Calculated properties

r2SCAN molecular dynamics gives a struck Si lattice atom in Si₃N₄ (silicon nitride) (182-atom β-Si₃N₄-type supercell at 0 K, struck atom bound to 4 N atoms, momentum transferred in the [-0.9 -0.1 1 -0.09] direction, 56° off the direction of a bonded atom, along a line passing 1.3 Å from the N atom 3.0 Å further on) a greatest kinetic energy of any other atom (after a recoil of 11.9 eV) of 0.9 eV, a greatest kinetic energy of any other atom (after a recoil of 14.3 eV) of 0.9 eV, a greatest kinetic energy of any other atom (after a recoil of 17.2 eV) of 2.0 eV, a greatest kinetic energy of any other atom (after a recoil of 20.6 eV) of 2.1 eV, a greatest kinetic energy of any other atom (after a recoil of 24.8 eV) of 3.2 eV and a greatest kinetic energy of any other atom (after a recoil of 29.7 eV) of 3.5 eV.

rev-vdW-DF2 gives the reaction CCCCC* → CCC* + C2* on Ir(111) (remark: this method missed its lab check) an activation barrier from the adsorbed reactant of 1.69 eV.

harmonic transition-state theory on rev-vdW-DF2 predicts that the reaction SiOCH(CH2N(CH3)2)(CH3)* → dmap* + Si* on Ni/Si-terminated NiSi(111) (dmap: 1-dimethylamino-2-propoxide) (remark: this method missed its lab check on barriers; a lower path, on which other bonds change too, may exist; a much lower path may exist) has a log10 of the forward rate constant in s⁻¹ (200 °C) of 0.9, a log10 of the forward rate constant in s⁻¹ (300 °C) of 3.0, a log10 of the forward rate constant in s⁻¹ (400 °C) of 4.5 and a log10 of the backward rate constant in s⁻¹ (300 °C, per site at unit coverages) of 1.0.

transition-state theory on rev-vdW-DF2//r2SCAN+rVV10 predicts that tetrakis(tert-butoxo)hafnium adsorbed on a full inhibitor layer of trimethoxy(propyl)silane (bound by Si(nPr)(OMe)3 + H* → SiC5H13O2* + CH4O; 2.5 per nm²) on amorphous HfO2 with 6.7 OH per nm² (1.19 nm² cell) (remark: not checked against measurements; crowded by its periodic images; one patch of a glass that a learned potential made; with estimated vibrations) has a log10 of the rate constant of molecular desorption in s⁻¹ (150 °C) of 12.5.